DFT results

formula	symmetry	case	method	remark	result
hydroxylated β-Ga2O3(010), with 5.8 terminal OH and 5.8 bridging OH per nm²	-	F atom (in F6Mo; bonded to Mo; one of 4 alike) of reacted MoF6 (split into F5MoO (with O from the slab, on Ga) and F (on Ga)), coverage 0.73 per nm²	PBEsol ΔSCF on r²SCAN+rVV10 geometries	its lab check passed, but had no case like this; other products may be lower	core-level F 1s binding energy (from the vacuum level of the adsorbate-free surface, calibrated to one measured line) 689.69 eV
AlF3	-	knocked-on aluminum atom, α-AlF3 structure, bonded to 6 F, 176-atom supercell at 0 K, recoil about 3° from [10-10] and 40° from the nearest bond direction, passing 1.1 Å from the F atom 1.4 Å ahead, single trajectory at a 81 eV recoil	DFT (r2SCAN)	not checked against measurements	energy stored in the relaxed damage 7.59 eV
c-BN	-	Mn at the B position, μ_tot(q = 0) = 4 μB, μ_tot(q = -1) = 5 μB	HISS + one-dimensional multiphonon theory with HSE06 coupling	the carrier changes its orbital on the way; from an extrapolated curve; other routes probably dominate; such values missed their lab check badly, and real capture can be far faster	direct multiphonon capture cross-section at 300 K (hole capture at charge -1) 1.7e-23 cm²
Si-I	-	substitutional Au dopant adjacent to an interstitial Fe atom, charge 0, spin 3/2, about Cs symmetry, nucleus: Au with 4 Si at 2.33 to 2.47 Å and 1 Fe at 2.56 Å, part of the defect, 2.56 Å from the atom with the most spin	r²SCAN on HSE06 geometries	-	net spin on the atom (in its Voronoi cell) 0.001 electrons
(Li, Hf) co-doped layered hexagonal GaN with 12.5% Li and 25% Hf on the cation sites, layers held flat	-	fully relaxed, single Ga30Hf12Li6N48 SQS	DFT (PBEsol)	not checked against measurements	energy relative to the wurtzite phase 131.7 meV per formula unit
amorphous In-Ga-Zn oxide (In:Ga:Zn = 2:3:1)	-	Ga atom (neighbours O at 1.88, 1.96, 1.97 and 1.98 Å; H at 1.66 Å; nearest metal Zn at 2.91 Å; 1.66 Å from the defect) at an O vacancy holding one H (charge +1; as H on metal; the missing O was bonded to 1 In, 2 Ga and 1 Zn; nearest metals Ga at 2.0 Å, Zn at 2.1 Å, In at 2.3 Å, Ga at 2.4 Å and Ga at 3.4 Å)	LAK ΔSCF on r²SCAN geometries	not checked against measurements; a learned potential made the glass; includes a lasting rearrangement of the glass; without the cell's charged background, about 0.2 eV higher per unit of positive charge	core-level Ga 2p binding-energy shift (relative to its element's mean in the defect-free film) 0.14 eV
monoclinic HfO2	P21/c	interstitial W, net spin 1 μB at charge +5 and 0 μB at charge +4	hybrid DFT (HSE06)	the spin is unsure; an unsure charge correction	mass-weighted displacement ΔQ between the charge states (+5/+4) 1.92 amu^½ Å; largest displacement of an atom between the charge states (+5/+4) 0.09 Å
fluorinated α-Al2O3(0001), 15.3 F nm⁻² in bridging sites	-	recoil ejection of O from the surface, kick 50° from the outward normal at a random open azimuth to the O atom with 4 O-Al bonds to the surface, 2.07 Å below the highest atom, 1.37 nm² cell at 0 K	r²SCAN+rVV10 on r²SCAN geometries	not checked against measurements	frozen-atom removal energy (to take neutral O far away with every atom frozen) 10.53 eV
bare (0001)-oriented Ru	-	band of the bend of CH bonded to two C and O (2 modes per cell) at the reacting site after the step AlMe2(OiPr) → AlMe(OiPr)* + Me*, in-plane cell area of 1.0 nm²	r²SCAN+rVV10	such values missed their lab check in r2SCAN+rVV10; the product may have lower forms	harmonic wavenumber of the band's lowest mode 1338 cm-1; harmonic wavenumber of the band's highest mode 1345 cm-1
reaction C2H2* → 2 CH* on Al-terminated θ-CuAl2(001) precovered with 5.5 N per nm²	-	in-plane cell area 1.46 nm²	optB88-vdW//rev-vdW-DF2	the same calculation in rev-vdW-DF2 missed its lab check on clean surfaces' barriers; the surface itself rearranges; the layer rearranges into a higher form than its reference, and a lower one may exist; an adsorbed state may be short-lived; the barrier may be too high, as the path starts above the reactants' lowest state	activation barrier from the adsorbed reactant 1.07 eV
adsorbate-free Cu (111) facet	-	W atom (in C4O4W; bonded to 4 C, and to 4 Cu of the surface) of the adsorbed product of the step W(CO)5* → W(CO)4* + CO* (earlier: W(CO)6 dissociates at its bond to CO), surface coverage 1.14 nm⁻²	r²SCAN ΔSCF on r²SCAN+rVV10 geometries	its lab check passed, but had no case like this; its calibration, in a metal, may not carry over; the product may have lower forms; less sure for a transition metal in a compound	core-level W 4f7/2 binding energy (from the Fermi level, calibrated to one measured line) 30.78 eV
Ru2Al3	I4/mmm	suspended 1.21 nm diameter [110]-oriented nanowire, 37 atoms/cell, cell formula Al22Ru15	PBEsol on rescaled r²SCAN geometries	not checked against measurements	excess energy over the bulk crystal (0 K, surplus atoms referred to Ru metal) 0.685 eV/atom; excess energy per nominal surface area (0 K, surplus atoms referred to Ru metal) 2.46 J/m²
wurtzite GaN	-	Au at the Ga position, charge +1, spin 3/2, about C3v symmetry, nucleus: Au with 4 N at 2.12 Å, part of the defect and with the most spin	hybrid DFT (HSE06)	-	net spin on the atom (in its Voronoi cell) 0.798 electrons; net s spin on the atom (in its PAW sphere) -0.046 electrons; net p spin on the atom (in its PAW sphere) 0.151 electrons; net d spin on the atom (in its PAW sphere) 0.642 electrons
4H-SiC	-	Mg at the Si position, 4H polytype, charge -1, spin 1/2, on the quasi-cubic site of Si, about Cs symmetry, nucleus: C with 4 Si at 1.87 to 1.90 Å, 6.4 Å from the atom with the most spin, mean of 2 alike	hybrid DFT (HSE06)	-	isotropic ¹³C hyperfine coupling a 2.08 MHz; axial ¹³C hyperfine coupling b (A∥ = a + 2b) 2.63 MHz; net spin on the atom (in its Voronoi cell) 0.021 electrons; net p spin on the atom (in its PAW sphere) 0.014 electrons
regular Si atom (as a self-trapping site) near the interface of SiO2 on Si3N4	-	5.4 Å into the amorphous Si3N4 from interface 1, at a site bonded to 4 N, Fermi level at the VBM of amorphous Si3N4	HISS	one site in one model; not checked against measurements	formation energy from the neutral site as built (charge 0) 0.00 eV
HfSe2-supported ZrSSe layer (Se-Zr-S upward) in AbC AcB registry	-	sites labeled bottom to top, uppercase for anions and lowercase for cations, strained to the same lattice parameter	rev-vdW-DF2	not checked against measurements; sensitive to the choice of valence shells	interlayer spacing between the facing atomic planes 3.091 Å
B- and P-doped silica glass with B:P:Si = 3:2:14 (simulated as Si28B6P4O75)	-	reaction B-O + CH3OH → B-OCH3 + H-O of one molecule with one B-O bond, one representative bond, r = 1.35 Å, attacked atom B (neighbors O ×3), leaving atom O (neighbors B ×1, Si ×1, bond angle 149°)	rev-vdW-DF2 on r²SCAN+rVV10 geometries	not checked against measurements; the glass is a bond-switching model; the energy may include a settling of the glass	energy of the molecule beside the bond before it reacts (relative to the free gas and the empty glass) 0.12 eV
loss of one N atom from adsorbed N2O to the Rh(111) surface, leaving NO* and N*, at a CH2CHCH2 precoverage of 3.0 per nm²	-	in-plane cell area 1.01 nm²	rev-vdW-DF2	this method missed its lab check on clean surfaces' barriers	activation barrier from the adsorbed reactant 0.23 eV; reverse activation barrier from the separately adsorbed products 2.03 eV; energy of the transition state relative to the gas-phase reactant -0.51 eV; energy of the transition state less that on the clean surface, both relative to the gas -0.11 eV
aqueous-phase deprotonation step [Ba(C2O4)(H2O)8] → [Ba(C2O4)(OH)(H2O)6]⁻ + H2O + H⁺	-	ligand, in any protonation state: oxalate	r²SCAN-D4/SMD//B3LYP-D4 with 12 explicit outer waters	the same calculation in ωB97M-V/SMD missed its lab check; the method's mean absolute error on like measurements is 2.6 log units	pKa at 25 °C 12.6
reaction N(CH3)2* → CH3N* + CH3* on Al-terminated D0₂₃-ZrAl3(110)	-	-	optB88-vdW//rev-vdW-DF2	the same calculation in rev-vdW-DF2 missed its lab check	activation barrier from the adsorbed reactant 2.08 eV
amorphous HfO2/amorphous SiO2 stack sandwiched between TiN(001) electrodes with 1.7 additional oxygen atoms/nm²	-	interstitial H (4.0 Å into the amorphous HfO2 from the electrode's outer plane; nearest its centre are H at 0.0 Å, Hf at 1.9 Å and Hf at 1.9 Å) in a stack	PBEsol on r²SCAN geometries	atoms' shifts narrowly missed their lab check; one small model of the interface; the stack has a lower, rebuilt form; includes a wider rearrangement of the stack	initial-state Hf 4f binding-energy shift caused by the defect (one atom 1.9 Å from the defect's centre, the lower in value of 2 sorts there) -0.39 eV; initial-state Hf 4f binding-energy shift caused by the defect (one atom 1.9 Å from the defect's centre, the higher in value of 2 sorts there) 0.08 eV; initial-state O 1s binding-energy shift caused by the defect (one atom 2.3 Å from the defect's centre, the 3rd highest in value of 3 sorts there) -0.23 eV; initial-state O 1s binding-energy shift caused by the defect (one atom 2.3 Å from the defect's centre, the 2nd highest in value of 3 sorts there) -0.17 eV; initial-state O 1s binding-energy shift caused by the defect (one atom 2.3 Å from the defect's centre, the highest in value of 3 sorts there) -0.04 eV; initial-state O 1s binding-energy shift caused by the defect (one atom 2.4 Å from the defect's centre, the lower in value of 2 sorts there) -0.09 eV
cleavage of the Si–Ge bond by aqueous HF2⁻ in the SiF3-Ge(SiH3)3 cluster model of SiGe	-	with 3 extra explicit water molecules and 1 M etchant, via an associative route	ωB97M-V/SMD//B3LYP-D4	this method missed its lab check	Gibbs energy of the first intermediate relative to the separated reactants (adduct, 25 °C) -18.9 kJ/mol; Gibbs energy of the second transition state relative to the separated reactants (Si-F forms and H transfer, 25 °C) -1.2 kJ/mol; Gibbs energy of the second intermediate relative to the separated reactants (adduct, 25 °C) -22.0 kJ/mol; Gibbs energy of the third transition state relative to the separated reactants (Si-Ge breaks, 25 °C) -7.7 kJ/mol; Gibbs energy of the third intermediate relative to the separated reactants (with the bond broken and a new group on the center, 25 °C) -27.1 kJ/mol; Gibbs energy of the fourth transition state relative to the separated reactants (H transfer, 25 °C) -23.2 kJ/mol
adsorbed aluminum atom on a freestanding β-Sb monolayer	-	-	hybrid DFT (HSE06)	such sites, shapes and spins missed their lab check	net spin moment (charge -1) 0.0 μB; distance from the Al atom to its nearest neighbour, Sb (charge -1) 2.56 Å; Bader charge of the Al atom (charge -1) 1.62 e
Ti	P6_3/mmc	Ca substituting for Ti at the unstable stacking fault for 1/3[-12-10] slip on (10-10)	RPBE on r²SCAN geometries	not checked against measurements	segregation energy (on the site nearest the fault plane, negative if bound) -0.406 eV